{"formula": "Pu2NI3", "sg": "No. 12", "xc": "HSE06", "calculated band gap Eg [eV]": 1.20}
{"formula": "lithium iron fluoride (Li5FeF8)", "sg": "No. 65", "xc": "HSE06", "calculated band gap Eg [eV]": 5.15}
{"formula": "sodium indium osmium oxide (Na3In3OsO8)", "sg": "No. 166", "xc": "HSE06", "calculated band gap Eg [eV]": 1.09}
{"formula": "bismuth magnesium nickel oxide (BiMgNi2O6)", "sg": "No. 146", "xc": "HSE06", "calculated band gap Eg [eV]": 0.00}
{"formula": "Li3Tm2ScSe6", "sg": "C2/m", "xc": "HSE06", "remark": "4f levels left out", "calculated band gap Eg [eV]": 2.33}
{"formula": "Ba2Ge2Si", "sg": "No. 12", "xc": "HSE06", "calculated band gap Eg [eV]": 0.00}
{"formula": "lithium gold selenide (Li3AuSe2)", "sg": "No. 72", "xc": "r2SCAN", "calculated band gap Eg [eV]": 2.48}
{"formula": "barium silver tin sulfide (BaAg2SnS4)", "sg": "No. 23", "experiment": "band gap 1.88 eV (orthorhombic, single crystal)", "xc": "HSE06", "calculated band gap Eg [eV]": 1.39}
{"formula": "thallium copper rhodium fluoride (Tl2Cu3RhF12)", "sg": "No. 12", "xc": "HSE06", "calculated band gap Eg [eV]": 1.57}
{"formula": "rhodium iridium boride (Rh3IrB3)", "sg": "No. 148", "xc": "r2SCAN", "calculated band gap Eg [eV]": 0.00}
{"formula": "intermetallic Pt2NiSn", "sg": "No. 139", "xc": "HSE06", "calculated band gap Eg [eV]": 0.00}
{"formula": "Sr6Si2NCl", "sg": "No. 225", "xc": "HSE06", "calculated band gap Eg [eV]": 0.47}
{"formula": "magnesium nickel oxide (MgNi2O4)", "sg": "No. 8", "xc": "HSE06", "calculated band gap Eg [eV]": 0.00}
{"formula": "Y3Sb2Se", "sg": "No. 164", "xc": "r²SCAN+rVV10", "calculated band gap Eg [eV]": 0.00}
{"formula": "Tl2CdCl4", "sg": "Pbam", "xc": "HSE06", "calculated band gap Eg [eV]": 3.72}
{"formula": "zinc molybdenum oxide (ZnMo2O4)", "sg": "No. 1", "xc": "HSE06", "calculated band gap Eg [eV]": 2.50}